Computed values

At the r²SCAN level, the (110) surface plane of zircon-type TmPO<sub>4</sub> (outermost layer 2 O, subsurface TmP, from the bulk band edges) (remark: 4f levels left out) shows an electron affinity of 1.35 eV.
According to r2SCAN with HSE06 band edges, carbon on the oxygen site (CO) in rhombohedral RbTmO<sub>2</sub> (R-3m, no. 166) (optimal growth conditions for forming the defect) (remark: further charges may be stable) has a formation energy with Fermi level in mid gap of 5.01 eV.
At the r2SCAN+rVV10 level, one rhodium and one tellurium atom with their lattice sites swapped in CdI2-type RhTe<sub>2</sub> (charge: 0) shows an energy to exchange two nearby atoms of 3.11 eV.
According to r²SCAN, hole self-trapping in orthorhombic Sc<sub>2</sub>SeS<sub>2</sub> (Immm, no. 71) (remark: no self-trapped carrier was found) has a trapping energy of 0.00 eV.
According to r2SCAN+rVV10 with HSE06 band edges, tin on the indium site (SnIn) in tetragonal In<sub>2</sub>AsP (I-42d, no. 122) (optimal growth conditions for forming the defect) has a formation energy with Fermi level in mid gap of -0.14 eV.
At the r2SCAN+rVV10 level, the (10-2) surface plane of monoclinic MnSb<sub>2</sub>S<sub>4</sub> (outermost layer Sb, subsurface S, S, S and S) shows a moment within spheres of topmost atoms (Mn) of 4.29 μB.
According to HSE06, C2H3CuN4S (P21/c) has a theoretical layer band gap of 3.45 eV.
At the r²SCAN level, the (001) surface plane of monoclinic LaP<sub>7</sub> (P2<sub>1</sub>/c, no. 14) (outermost layer P, subsurface P, P and P) shows an outer atoms move out from slab middle (P) of -0.38 Å.
At the r²SCAN level, the (100) surface plane of alpha-BaAlF<sub>5</sub> (outermost layer F, subsurface F, F and F) shows a surface energy of 0.55 J/m².
According to r2SCAN with HSE06 band edges, fluorine on the sulfur site (FS) in marcasite FeS<sub>2</sub> (Pnnm, no. 58) has a transition level above valence band (+1/0) of 0.77 eV, a transition level below conduction band (+1/0) of 1.47 eV, a transition level above valence band (0/-1) of 1.39 eV and a transition level below conduction band (0/-1) of 0.85 eV.
According to r²SCAN, the (111) surface of Heusler Cu2TiIn (Fm-3m) (ending in Cu over Ti and, on the other side, ending in In over Cu) has a mean surface energy of 1.75 J/m² and a mean tensile surface stress averaged over directions of 1.7 N/m.
According to r2SCAN+U, a neutral P vacancy in NiP4O11 (P21/c) (site 4e at 0.33 0.63 0.04, P-rich) has a unrelaxed formation energy of 14.86 eV and a change of net moment of -3 μB.
According to PBE0, beryllium on the boron site next to a vacancy on the nitrogen sublattice (BeB–VN) in cubic BN (F-43m, no. 216) (remark: v_N can rearrange into a lower defect) has a binding energy (positive if they attract) (Be_B(-1) + v_N(+3) → Be_B–v_N(+2)) of 2.52 eV, a binding energy (positive if they attract) (Be_B(-1) + v_N(+2) → Be_B–v_N(+1)) of 1.98 eV, a binding energy (positive if they attract) (Be_B(-1) + v_N(+1) → Be_B–v_N(0)) of 1.44 eV and a binding energy (positive if they attract) (Be_B(-1) + v_N(0) → Be_B–v_N(-1)) of 0.90 eV.
According to r²SCAN, a neutral vacancy on the hafnium sublattice (VHf) in trigonal Sc<sub>2</sub>Hf<sub>3</sub>N<sub>4</sub> (P-3m1, no. 164) (1a site (0, 0, 0), Hf-rich conditions) has a unrelaxed formation energy of 5.62 eV and a change of net moment of 0.0 μB.
According to HSE06, N on C's site next to P on C's site in 4H-SiC (P63mc) (remark: shallow levels aren't counted) has a highest stable charge of 2 e and a lowest stable charge of 0 e.
At the r²SCAN level, the (001) surface plane of orthorhombic Ba<sub>3</sub>(CO<sub>3</sub>)Cl<sub>4</sub> (Pnma, no. 62) (outermost layer Cl, subsurface Ba) shows a surface energy of 0.36 J/m².